Simulation summary

Q: What does r²SCAN give for monoclinic SrLaN4 (space group C2)?
A: The wavelength (dip in reflectance) is 390 nm and the reflectance (dip in reflectance) is 21 %.

Task: estimate the r²SCAN result for SrMgAu2Al (space group I-4m2).
Answer: shear modulus 20.8 GPa, Young's modulus 56.5 GPa, Poisson ratio 0.36, density 7.88 g/cm³, hydrostatic bulk modulus 67.1 GPa and universal anisotropy index 0.64

Task: estimate the r²SCAN result for monoclinic PdPtSi2 (space group P21/m).
Answer: bulk modulus 175 GPa

Task: estimate the r²SCAN result for tetragonal Ti2W2Rh (space group I4/mmm).
Answer: colour CIELAB (L*) 82, colour CIELAB (a*) 0.00, colour CIELAB (b*) 3 and colour CIELAB (C*) 3

Task: estimate the r²SCAN result for BaCa2LaRu (space group P4/mmm).
Answer: interband ε2 (0.5 eV) 45, interband ε2 (0.75 eV) 34, interband ε2 (1 eV) 30, interband ε2 (1.25 eV) 21, interband ε2 (1.5 eV) 15 and interband ε2 (2 eV) 14

Task: estimate the HSE06 result for Ra2Sr2Sb2O (space group I4/mmm).
Answer: theoretical band gap 1.10 eV

Q: What does r²SCAN give for tetragonal Ba2MnSe2F2 (space group P-4m2)?
A: The volume is 24.1 Å³/atom.

Task: estimate the r²SCAN result for tetragonal SrCuAl2Si (space group I4mm).
Answer: absorption of a small sphere in water (400 to 700 nm) 9.8 μm²/μm³ and absorption of a small sphere in water (700 to 1350 nm) 7.3 μm²/μm³